DFT results

We ran DFT (PBEsol) on AuGeTe<sub>4</sub> (No. 12) ((010) plane strained biaxially by -2.4%) and found that its density of electronic states g(E) within roughly 0.2 eV on either side of the Fermi level is 0.522 states/eV per atom, its E<sub>strain</sub> is 9.319 meV/atom and its average in-plane stress (tensile positive) is -2.531 GPa.

We ran vdW-DF-C09 on Pd<sub>7</sub>In (No. 139) and found that its density of electronic states g(E) within roughly 0.2 eV on either side of the Fermi level is 1.275 states/eV per atom.